According to r²SCAN, hexagonal lithium arsenide (Li3As) (P63/mmc) has a r2SCAN phonon thermal conductivity in the a direction at 300 K from Boltzmann transport theory of 3.35 W/m-K, a κ_lat,b (300 K, BTE, r2SCAN) of 3.35 W/m-K, a lattice thermal conductivity along [001] at 300 K obtained by solving the BTE with r2SCAN force constants of 3.27 W/m-K, a thermal-conductivity-weighted median phonon mean free path at 300 K from r2SCAN BTE calculations of 13.6 nm, an isotropic average of the lattice thermal conductivity tensor at 300 K without isotopic disorder (phonon Boltzmann equation, r2SCAN meta-GGA) of 3.34 W/m-K and a 4-phonon to total scattering rate ratio for heat-carrying modes (phonon BTE, r2SCAN, 300 K) of 11.0 %.

According to r²SCAN, rhombohedral AlO6RhZn3 (R3m) has a r2SCAN phonon thermal conductivity in the a direction at 300 K from Boltzmann transport theory of 46.24 W/m-K, a κ_lat,b (300 K, BTE, r2SCAN) of 46.24 W/m-K, a lattice thermal conductivity along [001] at 300 K obtained by solving the BTE with r2SCAN force constants of 14.11 W/m-K, a thermal-conductivity-weighted median phonon mean free path at 300 K from r2SCAN BTE calculations of 75.7 nm, an isotropic average of the lattice thermal conductivity tensor at 300 K without isotopic disorder (phonon Boltzmann equation, r2SCAN meta-GGA) of 37.89 W/m-K and a 4-phonon to total scattering rate ratio for heat-carrying modes (phonon BTE, r2SCAN, 300 K) of 7.2 %.

At the r²SCAN level, tetragonal Ag2AlGaS4 (I-4) shows a r2SCAN phonon thermal conductivity in the a direction at 300 K from Boltzmann transport theory of 1.04 W/m-K, a κ_lat,b (300 K, BTE, r2SCAN) of 1.04 W/m-K, a lattice thermal conductivity along [001] at 300 K obtained by solving the BTE with r2SCAN force constants of 0.83 W/m-K, a thermal-conductivity-weighted median phonon mean free path at 300 K from r2SCAN BTE calculations of 14.4 nm, an isotropic average of the lattice thermal conductivity tensor at 300 K without isotopic disorder (phonon Boltzmann equation, r2SCAN meta-GGA) of 0.97 W/m-K and a 4-phonon to total scattering rate ratio for heat-carrying modes (phonon BTE, r2SCAN, 300 K) of 32.2 %.

At the r²SCAN level, Al2SiS (I-42d) shows a r2SCAN phonon thermal conductivity in the a direction at 300 K from Boltzmann transport theory of 24.17 W/m-K, a κ_lat,b (300 K, BTE, r2SCAN) of 24.17 W/m-K, a lattice thermal conductivity along [001] at 300 K obtained by solving the BTE with r2SCAN force constants of 23.66 W/m-K, a thermal-conductivity-weighted median phonon mean free path at 300 K from r2SCAN BTE calculations of 109.8 nm, an isotropic average of the lattice thermal conductivity tensor at 300 K without isotopic disorder (phonon Boltzmann equation, r2SCAN meta-GGA) of 24.16 W/m-K and a 4-phonon to total scattering rate ratio for heat-carrying modes (phonon BTE, r2SCAN, 300 K) of 7.7 %.

At the r²SCAN level, orthorhombic Al2GaN3 (Cmc21) shows a r2SCAN phonon thermal conductivity in the a direction at 300 K from Boltzmann transport theory of 101.74 W/m-K, a κ_lat,b (300 K, BTE, r2SCAN) of 106.97 W/m-K, a lattice thermal conductivity along [001] at 300 K obtained by solving the BTE with r2SCAN force constants of 117.89 W/m-K, a thermal-conductivity-weighted median phonon mean free path at 300 K from r2SCAN BTE calculations of 623.3 nm, an isotropic average of the lattice thermal conductivity tensor at 300 K without isotopic disorder (phonon Boltzmann equation, r2SCAN meta-GGA) of 112.88 W/m-K and a 4-phonon to total scattering rate ratio for heat-carrying modes (phonon BTE, r2SCAN, 300 K) of 1.7 %.

At the r²SCAN level, B4C (Cm) shows a r2SCAN phonon thermal conductivity in the a direction at 300 K from Boltzmann transport theory of 148.56 W/m-K, a κ_lat,b (300 K, BTE, r2SCAN) of 152.75 W/m-K, a lattice thermal conductivity along [001] at 300 K obtained by solving the BTE with r2SCAN force constants of 152.26 W/m-K, a thermal-conductivity-weighted median phonon mean free path at 300 K from r2SCAN BTE calculations of 393.8 nm, an isotropic average of the lattice thermal conductivity tensor at 300 K without isotopic disorder (phonon Boltzmann equation, r2SCAN meta-GGA) of 176.29 W/m-K and a 4-phonon to total scattering rate ratio for heat-carrying modes (phonon BTE, r2SCAN, 300 K) of 0.8 %. As measured, B4C (B4C type, R-3m) has a thermal conductivity of 27 W/(m K). As measured, B4C (R-3m) has a thermal conductivity of 0.3 W/(cm K) (300 K).

According to r²SCAN, monoclinic BaGeS3 (P21/c) has a r2SCAN phonon thermal conductivity in the a direction at 300 K from Boltzmann transport theory of 0.55 W/m-K, a κ_lat,b (300 K, BTE, r2SCAN) of 1.14 W/m-K, a lattice thermal conductivity along [001] at 300 K obtained by solving the BTE with r2SCAN force constants of 0.74 W/m-K, a thermal-conductivity-weighted median phonon mean free path at 300 K from r2SCAN BTE calculations of 19.2 nm, an isotropic average of the lattice thermal conductivity tensor at 300 K without isotopic disorder (phonon Boltzmann equation, r2SCAN meta-GGA) of 0.81 W/m-K and a 4-phonon to total scattering rate ratio for heat-carrying modes (phonon BTE, r2SCAN, 300 K) of 13.9 %.

According to r²SCAN, monoclinic Sc2SnTe4 (C2/m) has a r2SCAN phonon thermal conductivity in the a direction at 300 K from Boltzmann transport theory of 0.85 W/m-K, a κ_lat,b (300 K, BTE, r2SCAN) of 1.40 W/m-K, a lattice thermal conductivity along [001] at 300 K obtained by solving the BTE with r2SCAN force constants of 1.03 W/m-K, a thermal-conductivity-weighted median phonon mean free path at 300 K from r2SCAN BTE calculations of 13.6 nm, an isotropic average of the lattice thermal conductivity tensor at 300 K without isotopic disorder (phonon Boltzmann equation, r2SCAN meta-GGA) of 1.10 W/m-K and a 4-phonon to total scattering rate ratio for heat-carrying modes (phonon BTE, r2SCAN, 300 K) of 10.7 %.

According to r²SCAN, rhombohedral Cu3Mg2O6Sb (R-3c) has a r2SCAN phonon thermal conductivity in the a direction at 300 K from Boltzmann transport theory of 14.37 W/m-K, a κ_lat,b (300 K, BTE, r2SCAN) of 14.37 W/m-K, a lattice thermal conductivity along [001] at 300 K obtained by solving the BTE with r2SCAN force constants of 17.67 W/m-K, a thermal-conductivity-weighted median phonon mean free path at 300 K from r2SCAN BTE calculations of 75.7 nm, an isotropic average of the lattice thermal conductivity tensor at 300 K without isotopic disorder (phonon Boltzmann equation, r2SCAN meta-GGA) of 15.79 W/m-K and a 4-phonon to total scattering rate ratio for heat-carrying modes (phonon BTE, r2SCAN, 300 K) of 13.5 %.

At the r²SCAN level, ilmenite sodium antimonate (R-3) shows a r2SCAN phonon thermal conductivity in the a direction at 300 K from Boltzmann transport theory of 11.90 W/m-K, a κ_lat,b (300 K, BTE, r2SCAN) of 11.90 W/m-K, a lattice thermal conductivity along [001] at 300 K obtained by solving the BTE with r2SCAN force constants of 3.09 W/m-K, a thermal-conductivity-weighted median phonon mean free path at 300 K from r2SCAN BTE calculations of 40.8 nm, an isotropic average of the lattice thermal conductivity tensor at 300 K without isotopic disorder (phonon Boltzmann equation, r2SCAN meta-GGA) of 8.99 W/m-K and a 4-phonon to total scattering rate ratio for heat-carrying modes (phonon BTE, r2SCAN, 300 K) of 7.5 %.

According to r²SCAN, ZnSiAsP (I212121) has a r2SCAN phonon thermal conductivity in the a direction at 300 K from Boltzmann transport theory of 20.62 W/m-K, a κ_lat,b (300 K, BTE, r2SCAN) of 20.12 W/m-K, a lattice thermal conductivity along [001] at 300 K obtained by solving the BTE with r2SCAN force constants of 19.06 W/m-K, a thermal-conductivity-weighted median phonon mean free path at 300 K from r2SCAN BTE calculations of 302.5 nm, an isotropic average of the lattice thermal conductivity tensor at 300 K without isotopic disorder (phonon Boltzmann equation, r2SCAN meta-GGA) of 20.62 W/m-K and a 4-phonon to total scattering rate ratio for heat-carrying modes (phonon BTE, r2SCAN, 300 K) of 6.4 %.

At the r²SCAN level, cubic OsSn (P213) shows a r2SCAN phonon thermal conductivity in the a direction at 300 K from Boltzmann transport theory of 3.41 W/m-K, a κ_lat,b (300 K, BTE, r2SCAN) of 3.41 W/m-K, a lattice thermal conductivity along [001] at 300 K obtained by solving the BTE with r2SCAN force constants of 3.41 W/m-K, a thermal-conductivity-weighted median phonon mean free path at 300 K from r2SCAN BTE calculations of 22.0 nm, an isotropic average of the lattice thermal conductivity tensor at 300 K without isotopic disorder (phonon Boltzmann equation, r2SCAN meta-GGA) of 3.44 W/m-K and a 4-phonon to total scattering rate ratio for heat-carrying modes (phonon BTE, r2SCAN, 300 K) of 4.7 %.